Computed values

Y2CoTi2N5 (space group Immm) was studied in r²SCAN, where its V/N equals 11.9 Å³/atom.
Within r2SCAN+rVV10, MgAlSb (space group P4/nmm) is found to have a crystal density of 4.32 g cm⁻³, an E_hull (compound itself excluded from the hull) of 308 meV/atom, an E_coh per atom of 2.80 eV/atom and a density of states at the Fermi energy of 0.33 per eV per atom.
Within r2SCAN+U+rVV10, BiTi2O5 (space group C2/m) is found to have a calculated smallest direct band-gap energy E_g,dir of 0.50 eV.
Within r²SCAN, Th5Co9Si11 (space group I-4) is found to have a V/N of 15.8 Å³/atom.